When an ordered monolayer of the phosphonic acid C11H26NO3P (R-PO(OH)2 → RPO3H* + ½ H2, R = 11-aminoundecyl) on pristine (111) facet of Au (3.92 molecules per nm², 2 per cell) is calculated with optB88-vdW on rev-vdW-DF2 geometries (remark: not checked against measurements; without the herringbone reconstruction), the reaction energy per molecule relative to the uncoated surface and gas-phase molecules (negative = favorable) is -1.84 eV.

When an ordered monolayer of the thiol C4H10S (R-SH → RS* + ½ H2, R = butyl) on pristine (0001) facet of Ti (3.85 molecules per nm², 2 per cell) is calculated with rev-vdW-DF2 (remark: not checked against measurements; r2SCAN+rVV10's magnetism here may be an artefact; without spin, though the layer may be magnetic), the reaction energy per molecule relative to the uncoated surface and gas-phase molecules (negative = favorable) is -3.16 eV and the energy change per unit area on reaction of the gas with the uncoated surface (negative if energy is released) is -12.2 eV/nm².